We ran HSE06 on the complex formed by Hf on the Si site and C on the Si site in β-silicon nitride (space group #176) (net magnetization 1 μB (q = -1), 0 μB (q = -2)) (remark: it has rearranged away from the named sites; such values missed their lab check) and found that its relaxation energy (charge -1, from the geometry of charge -2) is 3.03 eV and its relaxation energy (charge -2, from the geometry of charge -1) is 1.69 eV. We ran HSE06 on r²SCAN geometries on an In atom (bonded to 5 O; to 6 O without the defect; 2.61 Å from the defect) at an O vacancy (charge +2; the missing O was bonded to 4 In; nearest metals In at 2.1 Å, In at 2.2 Å, In at 2.4 Å, In at 2.6 Å and In at 3.5 Å) in amorphous In-Ga mixed oxide with a molar In-to-Ga ratio of 3:1 (remark: such values missed their lab check, which had only other elements; a learned potential made the glass; the structure isn't a minimum in HSE06) and found that its quadrupole coupling C_Q of ¹¹⁵In is 376 MHz. When an O atom (bonded to 2 Ga and 2 Zn; to 1 Ga and 2 Zn without the defect; 2.74 Å from the defect) at an O vacancy with one H 2.5 Å away (charge -1; as H on metal; the missing O was bonded to 1 Ga and 2 Zn; the metals nearest to the vacant site are Zn at 1.3 Å, Ga at 1.7 Å, Ga at 2.8 Å, Zn at 2.9 Å and Zn at 3.4 Å) in a-InGaZnO (In:Ga:Zn = 1:3:6) is calculated with r²SCAN (remark: not checked against measurements; a learned potential made the glass; metals trap two of the electrons, and in HSE06 such forms are almost never as stable as charge +1; without the cell's charged background, about 0.2 eV higher per unit of positive charge; with the core hole its sign may differ), the initial-state O 1s binding-energy shift (relative to its element's mean in the defect-free film) is -0.10 eV and the initial-state O 1s binding-energy shift (relative to the same atom without the defect) is 0.34 eV. We ran rev-vdW-DF2 on SiH2I2 on Si-terminated CoSi2(111) with 9.0 Cl atoms per nm² preadsorbed (in-plane cell area 1.12 nm²) (remark: the surface itself rearranges; may include a further rebuilding of the surface) and found that its net Bader charge on the adsorbate is 0.04 e, its work function change on adsorption is -0.07 eV and its highest harmonic wavenumber of the adsorbate is 2196 cm-1. We ran ωB97X-D3(BJ) on the transition state of the gas-phase reaction RuCp2 + Si(OH)(OSiH3)3 → RuCp(OH) + Si(OSiH3)3(cyclo[CHCHCHCHCH]) (singlet path, step 2 of 2; second reactant: a molecular model of a lone silanol; surface modeled: silica) (remark: another of the model's groups binds in the highest saddle, which may lie too low) and found that its Ru-C distance (bond that the reaction breaks) is 2.27 Å, its Ru-C Mayer bond order (bond that the reaction breaks) is 1.01, its Si-O distance (bond that the reaction breaks) is 2.75 Å, its Si-O Mayer bond order (bond that the reaction breaks) is 0.09, its Ru-O distance (bond that the reaction forms) is 2.08 Å and its Ru-O Mayer bond order (bond that the reaction forms) is 0.54. We ran r²SCAN on the recoil ejection of SiH from the surface of H-capped Si0.5Ge0.5(100)-(2×1) surface (one H per dimer atom) to which 0.8 O per nm² have been added (kick along the outward normal to the group SiH as a whole, which has 1 Si-Si, 1 Si-Ge and 1 Si-O bonds to the surface and whose Si lies 1.38 Å below the highest atom, 1.22 nm² cell at 0 K) (remark: Bader's method divides the host's own bonds unreliably) and found that its Bader charge of the kicked Si (before the kick) is 1.55 e, its mean Bader charge of the Ge bonded to it (before the kick) is 0.07 e and its mean Bader charge of the Si bonded to it (before the kick) is 0.10 e. We ran RPBE at r²SCAN's lattice on interstitial N in BN (space group F-43m) (charge 0, D2 but nearly D2d symmetry, local vibrational mode: the highest of 2, mainly a stretch of N-N) and found that its harmonic wavenumber is 1683 cm-1. When gaseous GaMe2(OtBu) (name: (tert-butoxo)dimethylgallium) is calculated with G0W0@ωB97X-D3(BJ)//ωB97X-D3(BJ) (remark: not checked against measurements), the binding energy of occupied level 2 (counted from the highest, with levels of like energy grouped) is 9.8 eV, the binding energy of occupied level 3 (counted from the highest, with levels of like energy grouped) is 10.3 eV, the binding energy of occupied level 4 (counted from the highest, with levels of like energy grouped) is 12.2 eV, the binding energy of occupied level 5 (counted from the highest, with levels of like energy grouped) is 12.2 eV, the binding energy of occupied level 6 (counted from the highest, with levels of like energy grouped) is 13.0 eV and the binding energy of occupied level 7 (counted from the highest, with levels of like energy grouped) is 13.7 eV. We ran BEEF-vdW on rev-vdW-DF2 geometries on an ordered monolayer of the phosphonic acid C6H7O3P (R-PO(OH)2 → RPO3H* + ½ H2, R = phenyl) on bare Ir(111) (4.49 molecules per nm², 2 per cell) (remark: this kind of calculation missed its lab check; such changes were mostly too negative) and found that its change in work function on coating is -2.37 eV. We ran LC-ωPBE-D3(BJ)/SMD//B3LYP-D4 on the aqueous cleavage of the Si-C bond of Si(OH)2F-CH2SiH3 (a cluster model of SiC or SiCO) by F⁻ with NH4⁺ (reactants plus 3 explicit H2O, preformed etchant complex conc. 1 M, associative mechanism) (remark: this method missed its lab check; the change with temperature is unreliable) and found that its log10 of the Eyring rate per bond in s⁻¹ (80 °C, 1 mol/L of preassociated etchant) is -13.3. We ran HSE06 ΔSCF on r²SCAN geometries on O on P's site next to O on P's site in zinc-blende GaP (space group F-43m) (charge -2, atom: Ga with 2 O at 1.97 to 1.99 Å and 2 P at 2.40 to 2.43 Å, 2.0 Å from the defect) (remark: such values missed their lab check, which had only other elements; one k-point can split like atoms by about 0.3 eV; it probably gave Ga-O's shift in GaAs the wrong sign) and found that its core-level Ga 2p binding-energy shift (relative to the perfect crystal) is -0.34 eV. We ran PBEsol ΔSCF on r²SCAN+rVV10 geometries on a surface Al atom (bonded to 3 N, and to S of the adsorbate; 1.7 Å below the adsorbate-free surface's top heavy atom) beside intact adsorbed H2S on AlN(0001) with 0.75 F per top-layer Al atom (surface concentration Γ = 1.00 nm⁻²) (remark: its lab check passed, but had no case like this; the slab has an unscreened polarization field; the slab's own field lowers the top's lines by roughly 0.55 eV against the substrate's; a bond of the surface opens) and found that its core-level Al 2p3/2 binding-energy shift (relative to the substrate's own line) is 0.14 eV. When an O atom (bonded to 1 In and 3 Zn; 3.35 Å from the defect) (the higher in coupling of 2 such) at an O vacancy holding one H (charge -1; as H on metal; the missing O was bonded to 1 In and 3 Zn; nearest metals Zn at 1.5 Å, Zn at 1.9 Å, In at 2.2 Å, Zn at 2.7 Å and Zn at 2.9 Å) in amorphous In-Zn oxide (In:Zn = 1:3) is calculated with r²SCAN (remark: such values missed their lab check; a learned potential made the glass; it may ionize in a larger cell; metals trap two of the electrons, and in HSE06 such forms are almost never as stable as charge +1), the quadrupole coupling C_Q of ¹⁷O is -2.49 MHz and the field-gradient asymmetry η is 0.55. We ran r²SCAN+rVV10 on a Pca2_1 Hf0.5Zr0.5O2(001) ferroelectric capacitor with Nb(001) electrodes under short-circuit boundary conditions (8 cation planes thick, ordered alloy, bcc Nb strained to fit the film, abrupt single-domain model, polarization counted from cubic fluorite, at the interface that the polarization points away from) (remark: not checked against measurements) and found that its areal density of contacts from the film's O to the electrode's Nb is 15.1 per nm², its shortest length of contacts from the film's O to the electrode's Nb is 2.06 Å, its mean length of contacts from the film's O to the electrode's Nb is 2.16 Å, its areal density of contacts from the film's Zr to the electrode's Nb is 11.4 per nm², its shortest length of contacts from the film's Zr to the electrode's Nb is 2.88 Å and its mean length of contacts from the film's Zr to the electrode's Nb is 3.43 Å. When the band of the antisymmetric C-H stretch of CH3 bonded to C (2 modes per cell) at the reacting site after the step Si-H* + Ru(EtCp)(dmpd) → Si-Ru(EtCp)* + Hdmpd (dmpd = 2,4-dimethylpentadienyl) on Si(100)-(2×1)-H phase with all dimers doubly occupied as H–Si–Si–H (in-plane cell area of 1.2 nm²) is calculated with PBEsol (remark: the product may have lower forms), the mean length of the stretching bonds is 1.103 Å. When a ferroelectric o-phase (Pca21) ZrO2 (001) layer between two grounded W (110) contacts (8 cation planes thick, bcc W strained to fit the film, abrupt single-domain model, polarization counted from cubic fluorite, with 1/2 N added for each outermost cation at its top interface, polarized away from the top interface, planes counted from the interface that the polarization points away from) is calculated with r²SCAN+rVV10 (remark: not checked against measurements), the out-of-plane polar cation-anion offset in cation plane 2 is 0.29 Å, the out-of-plane polar cation-anion offset in cation plane 3 is 0.30 Å, the out-of-plane polar cation-anion offset in cation plane 4 is 0.31 Å, the out-of-plane polar cation-anion offset in cation plane 5 is 0.31 Å, the out-of-plane polar cation-anion offset in cation plane 6 is 0.32 Å and the out-of-plane polar cation-anion offset in cation plane 7 is 0.32 Å. We ran HSE06 on F on O's site in amorphous In-Ga-Zn oxide (In:Ga:Zn = 1:1:4) (mean over sites) (remark: a learned potential made the glass; not checked against measurements; the sites that gave a value needn't be typical) and found that its Fermi level, counted upwards from the conduction band minimum, at which the ion takes two electrons and parts into a neutral O vacancy and a distant ion (charge +1) is 0.54 eV. When the product complex of the gas-phase protolysis Ta((CH3)3CN)(N(CH3)2)3 + N2H4 → Ta((CH3)3CN)(N(CH3)2)2(NH2NH) + HN(CH3)2 (in the singlet electronic state) is calculated with ωB97M-V//ωB97X-D3(BJ) (remark: not checked against measurements), the enthalpy at 298 K relative to the separated reactants is -73.6 kJ/mol. When an In atom (neighbours O at 2.08, 2.11, 2.12, 2.18 and 2.21 Å; nearest metal Ga at 3.05 Å; 4.46 Å from the defect) at an O vacancy holding one H (charge 0; as H on metal; the missing O was bonded to 1 In, 1 Ga and 1 Zn; nearest metals Ga at 1.9 Å, Zn at 1.9 Å, In at 2.5 Å, Ga at 2.6 Å and In at 2.9 Å) in a-InGaZnO4 is calculated with LAK on r²SCAN geometries (remark: a learned potential made the glass; it may ionize in a larger cell; this form is never the stable one in HSE06), the net s spin on the atom (in its PAW sphere) is 0.003 electrons, the net p spin on the atom (in its PAW sphere) is 0.002 electrons and the net d spin on the atom (in its PAW sphere) is 0.001 electrons. When Li on the Mo site in 2H-molybdenum diselenide (space group #194) is calculated with HSE06, the zero phonon line (hole capture at charge -2) is 0.87 eV, the relaxation energy (hole capture at charge -2) is 0.05 eV, the emission peak if radiative (hole capture at charge -2) is 0.82 eV and the emission width at 300 K (hole capture at charge -2) is 0.12 eV. We ran PBEsol on HSE06 geometries on the complex formed by a Ga-on-As antisite and C on the As site in zincblende gallium(III) arsenide (space group #216) (charge 0, spin 1/2, about Cs symmetry, nucleus: As with 4 Ga at 2.46 to 2.48 Å, 3.79 Å from the atom with the most spin, mean of 2 alike) (remark: probably depends on the cell's size) and found that its quadrupole coupling eQVzz/h of ⁷⁵As is 26.5 MHz and its net spin on the atom (in its Voronoi cell) is 0.025 electrons. We ran RPBE on r²SCAN+rVV10 geometries on a shorted capacitor of wurtzite Al0.67Sc0.33N (0001) between Ti-ended TiN(111) electrodes (8 cation planes thick, ordered alloy with zigzag chains of the rarer cation, rock-salt TiN strained to fit the film, abrupt single-domain model, with Hf in place of all the outermost cations at its top interface, polarized away from the top interface) (remark: not checked against measurements; the electrode is strained by up to 5.6%) and found that its shift of the top interface's electron barrier from the stoichiometric interface's is 0.01 eV. When Zn ad-cluster of 6 atoms on Cu(100) (unreacted adsorbed state) is calculated with PBEsol (remark: the same calculation in r2SCAN+rVV10 missed its lab check; a larger cell may hold a lower, longer shape), the energy of the heaped or upright form less the flat-lying form is 0.63 eV. We ran HSE06 on r²SCAN geometries on an O atom (bonded to 1 Ga and 2 Zn; 3.08 Å from the defect) at an O vacancy holding one H (charge +1; as H on metal; the missing O was bonded to 1 Ga and 3 Zn; nearest metals Zn at 1.8 Å, Zn at 1.9 Å, Zn at 2.8 Å, Ga at 3.0 Å and Zn at 3.2 Å) in amorphous Ga-Zn mixed oxide with a molar Ga-to-Zn ratio of 1:2 (remark: such values missed their lab check; a learned potential made the glass; includes a lasting rearrangement of the glass; the sign means little, as η is near 1) and found that its quadrupole coupling C_Q of ¹⁷O is 4.07 MHz. We ran optB88-vdW on rev-vdW-DF2 geometries on an ordered monolayer of the carboxylic acid C12H24O3 (R-COOH → RCOO* + H*, R = 11-hydroxyundecyl, H* on a surface anion) on anatase-type TiO2 with a clean exposed (101) plane (surface density 3.45 molecules per nm², 2 in each cell) (remark: this kind of calculation missed its lab check; such changes were mostly too negative) and found that its change in work function on coating (the step in the vacuum level, with no band bending) is -2.16 eV. We ran r²SCAN + transition-state theory with a kT/h prefactor on a Si dangling bond (backed by two Si and one Ge, a centre of the Pb family) near the interface of SiO2 on strained Si0.5Ge0.5(001), lattice-matched in-plane to Si (0.9 Å into the Si0.5Ge0.5 from interface 1, total charge 0, reaction: Si• + HCl → Si-Cl + H) (remark: one path at one site in one model; a route with other bond changes is lower; the released atom ends up bonded, not free; not checked against measurements) and found that its log10 of the zero-point-corrected forward rate per second (at 125 °C) is 7.0 and its log10 of the zero-point-corrected forward rate per second (at 400 °C) is 9.6. We ran PBEsol on HSE06 geometries on the complex formed by P on the Si site and B on the Si site in sinoite (disilicon dinitride oxide) (charge -1, spin 1/2, about C1 symmetry, nucleus: B with 1 O at 1.47 Å and 3 N at 1.57 to 1.59 Å, part of the defect, 3.03 Å from the atom with the most spin) (remark: this charge is never the stable one) and found that its isotropic ¹¹B hyperfine coupling a is 69.6 MHz, its axial ¹¹B hyperfine coupling b (A∥ = a + 2b) is 5.97 MHz, its quadrupole coupling eQVzz/h of ¹¹B is -0.24 MHz and its net spin on the atom (in its Voronoi cell) is 0.056 electrons. We ran r²SCAN on an O atom (bonded to 4 Zn; 3.80 Å from the defect) at interstitial H (charge +1; as a hydroxyl; nearest metals Ga at 2.4 Å, In at 2.5 Å, Zn at 2.6 Å, Zn at 2.7 Å and In at 3.2 Å) in a-InGaZnO (In:Ga:Zn = 2:1:3) (remark: not checked against measurements; a learned potential made the glass; includes a lasting rearrangement of the glass; without the cell's charged background, about 0.2 eV higher per unit of positive charge; with the core hole its sign may differ) and found that its initial-state O 1s binding-energy shift (relative to its element's mean in the defect-free film) is -0.08 eV and its initial-state O 1s binding-energy shift (relative to the same atom without the defect) is 0.04 eV. When an N atom (bonded to N) of intact adsorbed N2O on non-crystalline HfO2 carrying 6.7 fluorine atoms per nm² of surface (surface concentration Γ = 0.84 nm⁻²) is calculated with r²SCAN ΔSCF on r²SCAN+rVV10 geometries (remark: its lab check passed, but had no case like this; one small patch, and a learned potential made the glass; the surface is metastable, as it has a lower form; less sure, as electrons probably drifted into a level that the hole pulls down), the core-level N 1s binding energy (from the vacuum level of the adsorbate-free surface, calibrated to one measured line) is 408.03 eV. We ran HSE06 on the complex formed by N on the O site and Al on the In site in bixbyite indium sesquioxide (space group #206) (charge +2, spin 1/2, on the In site with 6 O at a mean 2.19 Å, about C1 symmetry, nucleus: In with 6 O at 2.13 to 2.36 Å, 3.34 Å from the atom with the most spin) (remark: the isotropic part lacks core polarization) and found that its isotropic ¹¹⁵In hyperfine coupling a is 79.2 MHz and its axial ¹¹⁵In hyperfine coupling b (A∥ = a + 2b) is 7.38 MHz. When a vacancy on the W sublattice in 2H-tungsten diselenide (net magnetization 2 μB (q = -2), 1 μB (q = -3)) is calculated with DD-r²SCAN (remark: the spin is unsure; an unsure charge correction), the mass-weighted displacement ΔQ between the charge states (-2/-3) is 2.02 amu^½ Å and the largest displacement of an atom between the charge states (-2/-3) is 0.07 Å. When Ni(CH2CHCH2)Cp adsorbed on Ni/Si-terminated NiSi(111) precovered with 5.2 Cl per nm² (in-plane cell area 1.16 nm²) is calculated with rev-vdW-DF2 (remark: the search may have missed a lower arrangement of the layer), the net Bader charge on the adsorbate is 0.27 e, the work function change on adsorption is -1.05 eV and the highest harmonic wavenumber of the adsorbate is 3163 cm-1.